Computed values

At the hybrid DFT (HSE06) level, Zn_Al near the a-Al2O3/a-In3GaZn2O8 interface (1.2 Å into the amorphous Al2O3 from interface 2, at a site bonded to 4 O) (remark: one site in one model; a metastable level; involves a charge at which the stack's own anions bond to each other; this method missed its lab check) shows a (+1/0) charge transition level above the VBM of amorphous In3GaZn2O8 of 0.88 eV, a trap depth below the conduction band of amorphous In3GaZn2O8, +1/0 transition of 1.38 eV, a (+1/0) charge transition level above the VBM of amorphous Al2O3 of 1.33 eV and a trap depth below the conduction band of amorphous Al2O3, +1/0 transition of 4.10 eV.
At the DFT (r2SCAN) level, N_O near the a-HfO2/a-In3GaZn2O8 interface (2.6 Å into the amorphous In3GaZn2O8 from interface 1, at a site bonded to 3 In + 1 Zn) (remark: one site in one model; the glass itself may hold the carrier; includes a wider rearrangement of the stack; not converged with the cell's size; its depth differs with its charge; the same calculation in HSE06 missed its lab check) shows a (+5/+4) charge transition level above the VBM of amorphous In3GaZn2O8 of 0.60 eV and a (+4/-1) charge transition level above the VBM of amorphous In3GaZn2O8 of 0.84 eV.